Calculated properties

Compound; Symmetry; System; Method; Remark; Result; lab value
Al0.67Sc0.33N in the zinc blende structure with calcium occupying 8.33% of the cation sites and oxygen 8.33% of the anion sites; -; stress-free, Al28Sc16Ca4N44O4 SQS supercell, one configuration; PBEsol; not checked against measurements; lattice constant a 4.592 Å; -
perovskite SrTiO3; -; (111) film clamped to the lattice of SrMoO3, space group Cc, pseudocubic axes a ≤ b ≤ c; r²SCAN+rVV10; "not checked against measurements; functionals give different space groups"; "lattice constant a 3.928 Å; lattice constant b 3.930 Å; lattice constant c 3.930 Å; volume per formula unit 60.64 Å³; mean bond angle at the anions that join octahedra 172.4 degrees; largest deviation of a cell angle from 90° 0.9 degrees"; -
rutile-type TiO2 with 2 substitutional Al on the Ti sublattice and 1 vacancy on the O sublattice per 8-formula-unit cell; -; most stable configuration found, (110)-oriented film, 0% in-plane biaxial strain, Cm symmetry, axes of the ideal rutile cell, a ≤ b; LDA; not checked against measurements; "lattice constant a 4.504 Å; lattice constant b 4.504 Å; lattice constant c 2.927 Å; volume per formula unit 29.69 Å³; largest deviation of a cell angle from 90° 1.7 degrees"; -
intermetallic MgIn3; #221; -; r2SCAN; -; lattice constant a 4.5981 Å; a = 4.6 Å (L1_2 (AuCu3 type))